Computed values

With HSE, we obtain for ordered chalcopyrite zinc tin phosphide a calculated minimum vertical gap between the valence and conduction bands of 1.68 eV. As measured, it has a band gap of 1.66 eV (298 K, direct). Calculations on Cs2(N3)Cl (P4/mbm) with HSE yield a calculated minimum vertical gap between the valence and conduction bands of 5.17 eV. Calculations on tetragonal CdIn2SiAs4 (I-42m) with HSE yield a calculated minimum vertical gap between the valence and conduction bands of 0.90 eV. With HSE, we obtain for pyrite-type zinc diselenide (Pa-3) a calculated minimum vertical gap between the valence and conduction bands of 1.93 eV. With r2SCAN+U, we obtain for monoclinic Li4Mn2Si3O10 (C2/c) a calculated minimum vertical gap between the valence and conduction bands of 3.40 eV. With HSE, we obtain for Cr3SeI4Cl3 (P3m1) a calculated minimum vertical gap between the valence and conduction bands of 1.98 eV. With HSE, we obtain for cubic potassium hexafluoroaluminate a calculated minimum vertical gap between the valence and conduction bands of 8.84 eV. With HSE, we obtain for hexagonal KCa(CO3)F (potassium calcium carbonate fluoride) (P-6m2) a calculated minimum vertical gap between the valence and conduction bands of 6.17 eV. With HSE, we obtain for orthorhombic Mg2AsN3 (Cmc21) a calculated minimum vertical gap between the valence and conduction bands of 4.22 eV. With HSE, we obtain for cubic Ho3ScO6 (Ia-3) (remark: 4f levels left out) a calculated minimum vertical gap between the valence and conduction bands of 5.39 eV and a calculated SOC-corrected band gap of 5.36 eV. Calculations on vanadomalayaite (CaVSiO5) with r2SCAN+U yield a calculated minimum vertical gap between the valence and conduction bands of 0.89 eV. With r2SCAN+rVV10, we obtain for monoclinic K3GeTe3 (C2/c) a calculated minimum vertical gap between the valence and conduction bands of 1.55 eV.